Simulation summary

- Lu₆Ge₄O₁₇(001) (#13), top layer Lu, then O and O: DFT (r2SCAN) height of occupied surface states above the valence-band maximum (VBM) 0.32 eV, empty surface state depth below E_C 0.50 eV, direction-averaged surface stress (tensile positive) 0.5 N/m
- chromatite (CaCrO₄), substitutional As impurity at the Cr site (AsCr): r2SCAN with HSE06 band edges (remark: further charges may be stable) N_unpaired (q = 0) 1, N_unpaired (q = -1) 0.00
- BaBPO₅ (#154), substitutional Be impurity at the B site (BeB), optimal growth conditions for forming the defect: r2SCAN with HSE06 band edges (remark: further charges may be stable) E_f(q = +1, E_F = E_VBM) 1.36 eV, E_f(q = 0, E_F = E_VBM) 1.10 eV, E_f(q = -1, E_F = E_VBM) 2.84 eV
- SrHf₄(AsO₄)₆(01-12) (#148), top layer As, then O: DFT (r2SCAN) Δz of surface As (positive away from the slab center) -0.09 Å
- LaAuZn₃(110) (#63), top layer Au, then La: DFT (r2SCAN) direction-averaged surface stress (tensile positive) 0.3 N/m
- ZnV1.5Fe0.5O4 (I41/a), random alloy: r2SCAN+U mean magnitude of m_s(Fe) inside atomic spheres 3.96 μ_B, mean magnitude of m_s(V) inside atomic spheres 1.49 μ_B, mean magnitude of m_s(O) inside atomic spheres 0.06 μ_B
- RhS₂ (#205): DFT (r2SCAN) magnetic moment 0.0 μB/atom
- YB₂C(010) (#55), top layer B, then B and C: DFT (r2SCAN) Δz of surface B (positive away from the slab center) -0.32 Å
- FeB(001) (#141), top layer Fe, then B: DFT (r2SCAN) vacuum work function 4.5 eV; vs experiment: FeB (Pnma): work function = 3.6 eV
- fluorite-type CoSi₂ (#225), vacancy-mediated B diffusion on the Si sublattice: DFT (r2SCAN) three-dimensional migration energy 1.42 eV, peak energy of the highest guest-atom jump 1.42 eV
- Bi₃AsS₆ (#11): r2SCAN+rVV10 ionization potential of the 2D sheet 5.55 eV, electron affinity (EA) of a single layer 4.33 eV, monolayer thickness between outermost atomic centers 10.16 Å, interlayer distance in the bulk crystal 11.26 Å, shortest interlayer contact distance d_min 3.27 Å
- CuPt-ordered In₂AsP, missing As atom (VAs): r2SCAN+rVV10 with HSE06 band edges (+/0) thermodynamic transition level above the valence band edge 0.58 eV, (+/0) thermodynamic transition level below the conduction band edge 0.25 eV, (0/-) thermodynamic transition level above the valence band edge 0.62 eV, (0/-) thermodynamic transition level below the conduction band edge 0.21 eV